Computed values

Calculations on Nb4N5 [I4/m] with MACE-MPA-0 (machine-learned potential) (remark: without LO-TO splitting) yield a highest-frequency Γ mode without LO–TO splitting of 508 1/cm.
With hybrid DFT (HSE06), we obtain for Nb5Fe [P4/mmm] (+1.6% biaxial strain in the (001) plane) (remark: without LO-TO splitting) a highest-frequency Γ mode without LO–TO splitting of 229 1/cm.
With PET-OMat-S (machine-learned potential), we obtain for hexagonal Lu-Au-Sn compound LuAu4Sn [P6/mmm] (remark: without LO-TO splitting) a highest-frequency Γ mode without LO–TO splitting of 135 1/cm.
With hybrid DFT (HSE06), we obtain for tetragonal Ir-Pd-Ga compound Ir2PdGa3 [P4/mmm] (+4.5% [100]/[001] shear strain) (remark: without LO-TO splitting) a highest-frequency Γ mode without LO–TO splitting of 257 1/cm.
With DFT (r2SCAN), we obtain for rhombohedral ordered Si1.5Sn0.5O3 [R-3m] (remark: without LO-TO splitting) a highest-frequency Γ mode without LO–TO splitting of 834 1/cm.
With MACE-MPA-0 (machine-learned potential), we obtain for orthorhombic RbAuH2I4 [I222] (remark: without LO-TO splitting) a highest-frequency Γ mode without LO–TO splitting of 877 1/cm.
With DFT (r2SCAN), we obtain for cubic FrCdCl3 (francium cadmium chloride) [Pm-3m] (+1.5% [110]/[001] shear strain) (remark: without LO-TO splitting) a highest-frequency Γ mode without LO–TO splitting of 222 1/cm.
Calculations on Sn2S [P63/mmc] with HSE12 (remark: without LO-TO splitting) yield a highest-frequency Γ mode without LO–TO splitting of 151 1/cm.
Calculations on rhombohedral LaBiRuAlO6 [R3] with SevenNet-0 (machine-learned potential) (remark: without LO-TO splitting) yield a highest-frequency Γ mode without LO–TO splitting of 661 1/cm.
Calculations on rhombohedral LuSc3O6 (lutetium scandium oxide) [R-3] with DFT-PBEsol (remark: without LO-TO splitting) yield a highest-frequency Γ mode without LO–TO splitting of 637 1/cm.
With DFT (r2SCAN), we obtain for BeZn2STe2 [P63mc] (+1.5% biaxial strain in the (11-20) plane) (remark: without LO-TO splitting) a highest-frequency Γ mode without LO–TO splitting of 563 1/cm.
Calculations on ThCr2Si2-type SrCo2Si2 [I4/mmm] with SevenNet-l3i5 (machine-learned potential) (remark: without LO-TO splitting) yield a highest-frequency Γ mode without LO–TO splitting of 363 1/cm.
With DFT (r2SCAN), we obtain for K2NiF4-type Ba2RuO4 [I4/mmm] (remark: without LO-TO splitting) a highest-frequency Γ mode without LO–TO splitting of 537 1/cm.
With DFT-PBEsol, we obtain for tetragonal CaAl2Te4 (calcium aluminum telluride) [I422] (remark: without LO-TO splitting) a highest-frequency Γ mode without LO–TO splitting of 341 1/cm.
Calculations on cubic Cs3SO4H [P-43m] with DFT-PBEsol (remark: without LO-TO splitting) yield a highest-frequency Γ mode without LO–TO splitting of 1052 1/cm.
Calculations on rhombohedral B2PSb [R3m] with DFT (LDA) (remark: without LO-TO splitting) yield a highest-frequency Γ mode without LO–TO splitting of 791 1/cm.
With r2SCAN+D3(BJ), we obtain for HfPtS4 [P-3m1] (-2% biaxial strain in the (0001) plane) (remark: without LO-TO splitting) a highest-frequency Γ mode without LO–TO splitting of 353 1/cm.
With PET-OMAD-S (machine-learned potential), we obtain for Pd2AgZn [Fm-3m] (at 16 GPa) (remark: without LO-TO splitting) a highest-frequency Γ mode without LO–TO splitting of 243 1/cm.
With DFT-PBEsol, we obtain for cubic Cr-Mn-Ga compound CrMn2Ga [Fm-3m] ((001) in-plane biaxial strain of +2.4%, no out-of-plane cell relaxation) (remark: doubtful; without LO-TO splitting) a highest-frequency Γ mode without LO–TO splitting of 259 1/cm.
Calculations on trigonal Sc2InN3 (scandium indium nitride) [P-3m1] (at p = 8 GPa) with DFT (r2SCAN) (remark: without LO-TO splitting) yield a highest-frequency Γ mode without LO–TO splitting of 659 1/cm.
With rev-vdW-DF2, we obtain for Zr2Ir [I4/mcm] (+4.5% shear strain between [100] and [001]) (remark: without LO-TO splitting) a highest-frequency Γ mode without LO–TO splitting of 205 1/cm.
With DFT-PBEsol, we obtain for orthorhombic Na2ZnSiS2Se2 [Fmm2] (+2.4% isotropic strain within the (010) plane) (remark: without LO-TO splitting) a highest-frequency Γ mode without LO–TO splitting of 470 1/cm.
Calculations on tetragonal ordered W0.5Mo0.5Si [P4mm] with DFT-PBEsol (remark: without LO-TO splitting) yield a highest-frequency Γ mode without LO–TO splitting of 382 1/cm.
With DFT-PBEsol, we obtain for trigonal ordered Ga0.375Al0.625P [P3m1] (remark: without LO-TO splitting) a highest-frequency Γ mode without LO–TO splitting of 471 1/cm.